{"formula": "a-InGaZnO4 at a low density of 5.24 g/cm³", "case": "O atom (bonded to 3 In and 1 Ga; 2.30 Å from the defect) at interstitial H (charge -1; as H on metal; nearest metals Ga at 1.6 Å, In at 2.7 Å, Ga at 2.7 Å, Ga at 2.9 Å and Zn at 2.9 Å)", "xc": "HSE06 on r2SCAN geometries", "remark": "such values missed their lab check; a learned potential made the glass; usually not the lowest form at this charge", "¹⁷O C_Q [MHz]": 4.42}